First-principles data

Compound  Case  Method  Remark  Result
gaseous TaH2  name: tantalum dihydride  r²SCAN-D4//ωB97X-D3(BJ)  not checked against measurements; a ground state's spin is unsure; not a one-electron transition, so may not be a spectrum's first strong band  EA_vert 0.84 eV; negative-ion vertical detachment energy 0.82 eV
gaseous MoCl5(SH)  name: pentachloro(sulfanyl)molybdenum  ωB97M-V//ωB97X-D3(BJ)  not checked against measurements; far from the other functionals  EA_vert 4.42 eV; EA (adiabatic) 4.83 eV; negative-ion vertical detachment energy 5.08 eV
gaseous SnBrI2  name: bromodiiodotin  ωB97M-V//ωB97X-D3(BJ)  not checked against measurements; probably a little low, as the bonds to iodine come out too short  EA_vert 3.19 eV; negative-ion vertical detachment energy 4.17 eV
gaseous CClBr3  name: tribromochloromethane  PBE0-D3(BJ)//ωB97X-D3(BJ)  not checked against measurements  EA_vert 0.71 eV; EA (adiabatic) 1.60 eV; negative-ion vertical detachment energy 2.89 eV
gaseous FeI2(CO)4  name: tetracarbonyldiiodoiron  r²SCAN-D4//ωB97X-D3(BJ)  not checked against measurements; probably a little low, as the bonds to iodine come out too short  EA_vert 1.83 eV; negative-ion vertical detachment energy 3.30 eV
gaseous FeI2(CO)3  name: tricarbonyldiiodoiron  ωB97M-V//ωB97X-D3(BJ)  not checked against measurements; a ground state's spin is unsure; probably a little low, as the bonds to iodine come out too short  EA_vert 2.63 eV
gaseous MoOI2  name: diiodooxomolybdenum  CCSD(T)//ωB97X-D3(BJ)  not checked against measurements; probably a little low, as the bonds to iodine come out too short  EA_vert 2.21 eV; negative-ion vertical detachment energy 2.33 eV
gaseous OsO3  name: osmium trioxide  B2GP-PLYP-D3(BJ)//ωB97X-D3(BJ)  not checked against measurements  EA_vert 1.77 eV; EA (adiabatic) 2.19 eV; negative-ion vertical detachment energy 2.29 eV
gaseous MoI5  name: molybdenum pentaiodide  B2GP-PLYP-D3(BJ)//ωB97X-D3(BJ)  not checked against measurements; probably a little low, as the bonds to iodine come out too short  EA_vert 3.03 eV; negative-ion vertical detachment energy 3.53 eV
gaseous MnCp  name: (cyclopentadienyl)manganese  r²SCAN-D4//ωB97X-D3(BJ)  not checked against measurements  EA_vert 0.27 eV; EA (adiabatic) 0.31 eV; negative-ion vertical detachment energy 0.88 eV
gaseous SnCl2I  name: dichloroiodotin  B2GP-PLYP-D3(BJ)//ωB97X-D3(BJ)  not checked against measurements; probably a little low, as the bonds to iodine come out too short  EA_vert 3.27 eV; negative-ion vertical detachment energy 4.33 eV
gaseous AlH2I  name: dihydridoiodoaluminium  r²SCAN-D4//ωB97X-D3(BJ)  not checked against measurements  EA_vert 0.51 eV; EA (adiabatic) 1.04 eV; negative-ion vertical detachment energy 1.84 eV
gaseous TiI  name: titanium monoiodide  r²SCAN-D4//ωB97X-D3(BJ)  not checked against measurements; probably a little low, as the bonds to iodine come out too short  EA_vert 0.94 eV; negative-ion vertical detachment energy 1.06 eV
gaseous Ir(CO)(NH3)  name: ammine(carbonyl)iridium  B2GP-PLYP-D3(BJ)//ωB97X-D3(BJ)  not checked against measurements; includes a large, rough spin-orbit shift  EA_vert 0.69 eV; EA (adiabatic) 0.84 eV; negative-ion vertical detachment energy 0.87 eV
gaseous WO  name: tungsten monoxide  B2GP-PLYP-D3(BJ)//ωB97X-D3(BJ)  not checked against measurements; includes a large, rough spin-orbit shift; a ground state's spin is unsure  EA_vert 0.74 eV; EA (adiabatic) 0.84 eV
gaseous CoClBr2  name: dibromochlorocobalt  r²SCAN-D4//ωB97X-D3(BJ)  not checked against measurements; not a one-electron transition, so may not be a spectrum's first strong band  EA_vert 3.52 eV; negative-ion vertical detachment energy 4.06 eV